Relaxed structures from a DFT study of the etch step HF(g) → F (on 1 La) + H (on 1 O) (HF splitting its H-F bond, starting over La and O) on bare hexagonal La2O3(0001)

They can include metastable forms, forms that only their symmetry keeps from distorting, and reference structures, such as a clean host or a free molecule. Many lattices were held, and may come from another functional. Learned potentials proposed many of the starting structures, and made any amorphous part.

A slab (1 F, 1 H, 36 La and 54 O atoms), relaxed in r2SCAN+rVV10 with the first 45 atoms held:
92
Lattice="11.7859 0 0 -5.893 10.2069 0 0 0 27.5" pbc="T T F"
O 1.963 1.134 6
O 5.891 1.134 6
O 9.82 1.134 6
O -0.001 4.536 6
O 3.927 4.536 6
O 7.856 4.536 6
O -1.966 7.938 6
O 1.963 7.938 6
O 5.891 7.938 6
La -0.001 2.267 6.603
La 3.928 2.267 6.603
La 7.856 2.267 6.603
La -1.965 5.67 6.603
La 1.963 5.67 6.603
La 5.892 5.67 6.603
La -3.93 9.072 6.603
La -0.001 9.072 6.603
La 3.928 9.072 6.603
O 3.926 0 8.106
O 7.855 0 8.106
O 11.784 0 8.106
O 1.962 3.402 8.106
O 5.891 3.402 8.106
O 9.819 3.402 8.106
O -0.002 6.805 8.106
O 3.926 6.805 8.106
O 7.855 6.805 8.106
La 1.96 1.131 9.585
La 5.888 1.131 9.585
La 9.817 1.131 9.585
La -0.005 4.533 9.585
La 3.924 4.533 9.585
La 7.853 4.533 9.585
La -1.969 7.936 9.585
La 1.96 7.936 9.585
La 5.888 7.936 9.585
O -0.004 2.265 10.241
O 3.924 2.265 10.241
O 7.853 2.265 10.241
O -1.968 5.668 10.241
O 1.96 5.668 10.241
O 5.889 5.668 10.241
O -3.933 9.07 10.241
O -0.004 9.07 10.241
O 3.924 9.07 10.241
O 5.888 1.139 12.035
O 9.799 1.128 12.008
O 7.876 4.52 11.979
O -0.011 4.551 12.007
O -1.976 7.932 12.034
O 1.962 7.934 12.033
O 1.979 1.12 12.057
O 3.903 4.511 12.061
O 5.897 7.965 12.058
La 3.933 2.25 12.717
La -0.011 2.27 12.692
La 7.85 2.285 12.669
La -1.987 5.66 12.669
La 1.948 5.663 12.67
La 5.915 5.653 12.684
La -3.916 9.07 12.718
La -0.013 9.074 12.673
La 3.922 9.083 12.669
O 5.989 3.476 14.094
O 7.834 6.676 14.093
O -1.879 10.15 14.119
O 7.866 -0.001 14.193
O 11.666 0.124 14.219
O -1.906 3.364 14.187
O 1.787 3.436 14.217
O -0.001 6.79 14.194
O 3.935 6.796 14.195
La 5.915 1.104 15.633
La 9.738 1.086 15.639
La -0.006 4.626 15.64
La -1.93 7.928 15.635
La 7.838 4.542 15.677
La 3.918 4.585 15.653
La 1.957 7.938 15.685
La 5.841 7.916 15.656
La 1.995 1.109 15.775
O 3.985 2.304 16.01
O -3.936 8.995 16.01
O 7.83 2.263 16.247
O -1.979 5.69 16.247
O 1.96 5.691 16.296
O 5.874 5.676 16.295
O 0.005 9.066 16.291
O 3.904 9.059 16.297
O -0.188 2.372 16.596
H 0.255 2.112 17.434
F 1.684 1.278 17.959
